Calculated properties

a mean-field microkinetic model on r2SCAN+rVV10//rev-vdW-DF2 (worse than guessing on published processes) gives thermal atomic layer deposition of rhodium from [Rh(acac)(cod)] and N2H4 on the Rh(211) surface (doses: 10 Pa for 2 s then 100 Pa for 10 s, with 5 s purges, acac: acetylacetonate, cod: 1,5-cyclooctadiene) (remark: this model missed its lab check; every site acts as a step edge in the model; the precursor already loosens a ligand as it lands; the model has no sink for the precursor's carbon, so any that stays limits growth; the slab's lower magnetic state isn't used; no growth of Rh, with solid C favoured; that may be false, as this functional puts deposition too far uphill) a net Rh gain per ALD cycle at a substrate temperature of 100 °C of 0.00 atoms/nm² and a net Rh gain per ALD cycle at a substrate temperature of 200 °C of 0.00 atoms/nm².
transition-state theory on r2SCAN+rVV10 gives the Pd monomer at an A step (square microfacet) on Au(111) (remark: this method missed its lab check on barriers; the prefactor is assumed, and may be tenfold off; only a scale, as the barrier is under 3 kT) a frequency per pathway of exchange descent at the step edge at 400 °C of 7.7e+10 s⁻¹.
HSE06 hybrid DFT predicts that a Si atom (bonded to 3 N at 1.70 to 1.77 Å and 1 Se at 2.30 Å; bonded to the added Se; 2.1 Å into the amorphous Si3N4 from the interface at the metal face (0001) of Al0.25Ga0.75N) at an N dangling bond (backed by two Si and one Al) with Se in place of the N (charge +2; 1.4 Å into the amorphous Si3N4 from the interface at the metal face (0001) of Al0.25Ga0.75N) in a stack of Al0.25Ga0.75N with Si3N4 films on its polar faces (remark: one small model of the interface; includes a wider rearrangement of the stack; its carriers may lie in a trap of the stack's own; a bond of the stack has broken) has a q_IAO(Si) in the ground state of 1.32 e.
HSE06 hybrid DFT gives a complex of a substitutional Mn impurity at the Ga site and a substitutional Ca impurity at the Ga site (MnGa–CaGa) in wurtzite gallium nitride (P6_3mc, No. 186) (charge 0, spin 3/2, about Cs symmetry, nucleus: Ga with 4 N at 1.89 to 2.03 Å, 3.3 Å from the atom with the most spin, mean of 2 alike) (remark: the isotropic part lacks core polarization) a smallest-magnitude principal value of the ⁶⁹Ga hyperfine tensor of 22.7 MHz, a ⁶⁹Ga principal hyperfine coupling constant (second largest in magnitude) of 23.1 MHz and a ⁶⁹Ga A-tensor eigenvalue of largest magnitude of 27.1 MHz.
PBEsol (partly with r2SCAN force constants) + T-matrix and Boltzmann transport gives Pb on Zn's site in ZnInGaO4 (R3m) (ordered model, charge +2, no free-carrier scattering, 1e20 defects/cm³) (remark: the same calculation in r2SCAN missed its lab check on dopants that give free carriers; the defect's scattering is probably a little low; the real, disordered material conducts heat much less well) an average phonon-defect scattering rate at 0.5 THz due to force-constant changes only of 0.023 ns⁻¹, an average phonon-defect scattering rate at 1 THz due to force-constant changes only of 0.36 ns⁻¹, an average phonon-defect scattering rate at 1.5 THz due to force-constant changes only of 2.6 ns⁻¹, an average phonon-defect scattering rate at 2 THz due to force-constant changes only of 8.8 ns⁻¹, an average phonon-defect scattering rate at 3 THz due to force-constant changes only of 49 ns⁻¹ and an average phonon-defect scattering rate at 4 THz due to force-constant changes only of 35 ns⁻¹.
DFT (PBEsol) gives non-crystalline Ni30Al45O25 (melt-and-quench method) (remark: its elements have begun to separate, so it may depend on the cell's size; a learned potential made the glass) a typical nearest-neighbour O–O separation of 2.59 Å, a typical interatomic distance from oxygen to the closest nickel of 3.26 Å, a typical interatomic distance from oxygen to the closest aluminum of 1.78 Å, a typical nearest-neighbour Ni–Ni separation of 2.42 Å, a typical interatomic distance from nickel to the closest aluminum of 2.35 Å and a typical nearest-neighbour Al–Al separation of 2.71 Å.
r2SCAN on HSE06 geometries predicts that Mg on Zr's site next to a vacancy of O in monoclinic ZrO2 (P21/c) (charge -1, spin 1/2, on the O site with 3 Zr at a mean 2.09 Å, about C1 symmetry, nucleus: O with 4 Zr at 2.16 to 2.28 Å, 2.23 Å from the atom with the most spin) (remark: in a test radical the isotropic part was over 25% off the all-electron value) has a ¹⁷O hyperfine coupling (Axx + Ayy + Azz)/3 of -7.81 MHz and a ¹⁷O anisotropic HFCC A_aniso (A∥ = A_iso + 2A_aniso) of -1.59 MHz.
HSE06-D3(BJ)//r2SCAN+rVV10 gives the reaction N-H* + Ti(NMe2)4 → N-Ti(NMe2)3* + HNMe2 (first ligand exchange) on AlN(10-10) with NH2 and H coadsorbed on all surface Al and N sites, respectively (one per site) (cell area 0.93 nm²) (remark: not checked against measurements) an adsorption energy E_ads of the reactant (negative = exothermic) of -0.97 eV and a reaction energy from separated reactants to separated products at the most favorable site found of -0.64 eV.
harmonic transition-state theory on r2SCAN+rVV10//rev-vdW-DF2 predicts that the reaction Ru(dmbd)(CO)3* → Ru(CO)3* + dmbd* on Ru(10-15) precovered with 11.8 H per nm² (1.69 nm² cell, dmbd: 2,3-dimethylbutadiene) (remark: the same calculation in rev-vdW-DF2 missed its lab check on clean surfaces' barriers; an adsorbed state may be short-lived; it may split as it lands; DFT didn't follow the whole path; may be too fast, as any rise to the separated fragments isn't counted) has a log10(k1/s⁻¹), forward step, T = 200 °C of 4.2, a log10(k1/s⁻¹), forward step, T = 300 °C of 5.5 and a log10(k1/s⁻¹), forward step, T = 400 °C of 6.4.
ωB97M-V//ωB97X-D3(BJ) gives the gas-phase oxidative addition RhCp(CO) + HBr → RhHCpBr(CO) (remark: this method missed its lab check on transition metals' reaction enthalpies) an enthalpy change of the reaction at 298 K of -182.6 kJ mol⁻¹, a reaction free energy ΔG at 100 °C and 1 bar of -125.4 kJ mol⁻¹, a reaction free energy ΔG at 200 °C and 1 bar of -109.6 kJ mol⁻¹, a reaction free energy ΔG at 300 °C and 1 bar of -93.8 kJ mol⁻¹ and a reaction free energy ΔG at 400 °C and 1 bar of -78.0 kJ mol⁻¹.
HSE06 ΔSCF on r2SCAN geometries gives the metal atom (of those within 4 Å) whose 1s level changes most at an O vacancy (charge +2) in a-InGaZnO (In:Ga:Zn = 2:1:3) (remark: not checked against measurements; a learned potential made the glass; some sites include a lasting rearrangement of the glass) an In 3d binding energy shift scatter (1σ, 13 sites where the selected atom is In) of 0.39 eV and a Zn 2p binding energy shift scatter (1σ, 17 sites where the selected atom is Zn) of 0.45 eV.
HSE06-D3(BJ)//r2SCAN+rVV10 predicts that the reaction O-AlMe(OiPr)* + H2O → O-AlMe(OH)* + iPrOH (co-reactant's ligand exchange; following O-H* + AlMe2(OiPr) → O-AlMe(OiPr)* + CH4; the grafted Al is bonded to one O and one OH of the surface) on SiO2(101) (α-cristobalite, 4.9 single silanols/nm²) (cell area 1.63 nm²) has a slab LUMO energy relative to vacuum after the reaction step (any gaseous product removed) of -1.64 eV.
RPBE//r2SCAN+rVV10 predicts that the reaction O-H* + O-ZnMe* → (O)2Zn* + CH4 (later ligand exchange; following O-H* + ZnMe2 → O-ZnMe* + CH4; the grafted Zn is bonded to one O and one OH of the surface) on hydroxylated wurtzite ZnO(0001), with 5.6 bridging OH per nm² (1.08 nm² cell) (remark: r2SCAN+rVV10 missed its lab check on barriers; may be largely strain; the polar slab has an unscreened field) has an activation energy of 1.66 eV and a ΔE‡_rev (adsorbed products → TS) of 0.79 eV.
r2SCAN meta-GGA predicts that Be on Ir's site in amorphous Ir45Ta55 (mean over sites) (remark: a learned potential made the glass) has a magnetic moment per Be atom of 0 μ_B and a dNN of Be of 2.42 Å.
DFT (PBEsol) predicts that the band of the Hf-O stretch of OH bonded to Hf (one mode per cell) at the reacting site after the step O-H* + RuCp2 → O-Ru(C5H5)* + CpH on hydroxylated (-111)-oriented monoclinic HfO2 surface with 2.3 × 10¹⁴ terminal and 2.3 × 10¹⁴ bridging OH per cm² (1.3 nm² surface cell) (remark: not checked against measurements; the product may have lower forms; less sure, as it couples to atoms that were held) has an integrated IR absorption intensity per cell, polarised along the surface normal of 27 km/mol.
HSE06 ΔSCF on r2SCAN+rVV10 geometries predicts that a Hf atom (in C7H11HfN; bonded to N and 5 C, and to 2 O of the surface) of the adsorbed product of the step O-H* + O-Hf(C5H5)(NMe2)2* → (O)2Hf(C5H5)(NMe2)* + HNMe2 (earlier: HfCp(NMe2)3 binds at O-H and loses NMe2 as HNMe2) on hydroxyl-covered hexagonal La2O3(0001) bearing 10.0 OH groups per square nanometer (surface coverage 0.83 nm⁻²) (remark: its lab check passed, but had no case like this; one of several forms of this termination; the surface is metastable, as it has a lower form; its calibration, in a metal, may not carry over; the product may have lower forms; a little less sure, as it converged slowly; less sure for a transition metal in a compound) has a Hf 4f7/2 BE (vs. E_vac of the adsorbate-free surface, one-point calibration to experiment) of 19.22 eV.
HSE06 hybrid DFT predicts that interstitial O in amorphous Ga-Zn oxide (Ga:Zn = 1:2) (at a site where it rests at charge 0 as a peroxide ion, with O bonded to Zn at 1.96 Å, Ga at 1.98 Å, and O bonded to Ga at 1.89 Å, Zn at 2.08 Å, Fermi level at the conduction band minimum, against ½O2) (remark: a learned potential made the glass; not checked against measurements, and a related check on crystals missed; one site in one model) has a ΔEf (charge 0) of 1.17 eV and a ΔEf (charge -2) of -2.15 eV.
ωB97M-V/C-PCM//B3LYP-D4 predicts that aqueous-phase Si-N cleavage by HF + H3PO4 in Si(NH2)(OH)2-NH2 (SiN cluster model) (1 M pre-complexed etchant, +3 explicit H2O, associative route) (remark: this method missed its lab check; ωB97M-V's Si-N barriers are far below those from measured etch rates) has an activation free energy at 25 °C (largest rise from the reactants or any earlier minimum) of 68.1 kJ mol⁻¹ and a log10(k_Eyring/s⁻¹) per bond at 25 °C with 1 mol/L pre-associated etchant of 0.9.
r2SCAN with HSE06 band edges predicts that a substitutional Ba impurity at the Li site (BaLi) in ferroelectric lithium tantalate (R3c, No. 161) (remark: a further charge may be stable; this method missed its lab check) has a highest stable charge state of 1 e and a lowest charge state that is stable of 0.00 e.
PBEsol ΔSCF on r2SCAN+rVV10 geometries gives an O atom (in CHO2; bonded to C, and to Si of the surface) of the adsorbed product of the step NH2* + HCOOH → O2CH* + NH3 on β-Si3N4 (10-10) with surface densities of 4.5 nm⁻² for NH2 and 4.5 nm⁻² for NH (surface coverage 0.76 nm⁻²) (remark: not checked against measurements; the product may have lower forms) an O 1s BE shift (reference: O attached to C in HCOOH vapor) of -1.75 eV.
r2SCAN with half a core hole gives an O atom (of a hydroxyl; neighbours Ga at 1.89 Å (which has 5 O), In at 2.10 Å (6 O), Zn at 2.27 Å (5 O); H at 0.990 Å; 0.99 Å from the defect) at interstitial H (charge +1; as a hydroxyl; nearest metals Ga at 2.4 Å, Ga at 2.5 Å, Ga at 2.6 Å, In at 2.8 Å and Zn at 2.8 Å) in a-InGaZnO (In:Ga:Zn = 2:3:1) (1 eV line broadening, absolute energy scale set by the measured peak of ZnO) (remark: not checked against measurements; a learned potential made the glass) a X-ray absorption cross-section σ at O K-edge peak 1 of 3 of 0.78 Mb, a X-ray absorption cross-section σ at the 2nd of 3 O K-edge peaks of 1.46 Mb and an O K-edge XANES intensity at the top of peak 3 of 3 (as a cross section) of 0.50 Mb.
CCSD(T) with measured sublimation enthalpies predicts that the reaction W(C6H6)2(g) + 9 CH3OH(g) → W(s) + 9 CO(g) + 12 CH4(g) has an enthalpy change of the reaction at 298 K of -4.97 eV.
DFT (PBEsol) predicts that the tetragonal polymorph of HfO2 (P42/nmc) with 12.5% of its cation sites taken by Y and 6.25% by W (stress-free, Hf26Y4W2O64 SQS supercell, one configuration) (remark: the same calculation in r2SCAN+rVV10 missed its lab check; the tetragonal cell is distorted, and is tetragonal only on average) has an energy difference from the polar Pca2_1 phase, E − E(Pca2_1) of -1.4 meV per formula unit.
ωB97M-V/SMD//B3LYP-D4 gives the aqueous cleavage of the In-O bond of InCl2(H2O)-OIn(OH)2(H2O) (a cluster model of In2O3) by HF with H3O⁺ (3 further explicit waters, etchant at 1 mol/L, its parts already together, a path on which the metal first binds the new group) (remark: this method missed its lab check; includes the metal's uptake of water; the metal may hold too few waters; forms with a further bridge, which can be much lower, were left out) an electronic energy of the first saddle point (In–F bond formation) measured from the separated reactants of -185.8 kJ mol⁻¹, an electronic energy change from separated reactants to the intermediate in which the metal has gained a ligand other than water and the bond is still intact of -220.2 kJ mol⁻¹, an electronic energy of TS2 (In-O bond cleavage) relative to the separated reactants of -174.8 kJ mol⁻¹ and an electronic energy of the post-reactive complex measured from the reactants at infinite separation of -193.0 kJ mol⁻¹.